monoclinic hafnium oxide [P21/c], pair made of a Ti-for-Hf substitution and a H interstitial, total magnetization (μB): 0 for q = -1, 1 for q = -2, metastable minimum for q = -2
functional: r2SCAN + one-dimensional multiphonon theory with HSE06 coupling
remark: one charge is never the lowest (negative U); the pair isn't bound at some charges; from an extrapolated curve; such values missed their lab check badly, and real capture can be far faster
direct multiphonon capture cross-section at 300 K (electron capture at charge -1): 2.4e-17 cm²

baddeleyite (zirconia), Mn-for-Zr substitution, net spin moment: 4 μB for charge +1, 3 μB for charge 0
functional: DD-r2SCAN + one-dimensional multiphonon theory with HSE06 coupling
remark: the spin is unsure; the host also self-traps holes; from an extrapolated curve; near or past the s-wave limit, so it only shows fast capture; such values missed their lab check badly, and real capture can be far faster
direct multiphonon capture cross-section at 300 K (hole capture at charge 0): 4.4e-14 cm²

wurtzite gallium nitride [P63mc], pair made of a F-for-N substitution and a S-for-N substitution, total magnetization (μB): 0 for q = +3, 1 for q = +2, metastable minimum for q = +3
functional: HISS + one-dimensional multiphonon theory with HSE06 coupling
remark: one charge is never the lowest (negative U); the pair isn't bound at some charges; one vibration describes it poorly; from an extrapolated curve; near or past the s-wave limit, so it only shows fast capture; such values missed their lab check badly, and real capture can be far faster
direct multiphonon capture cross-section at 300 K (electron capture at charge +3): 9.7e-12 cm²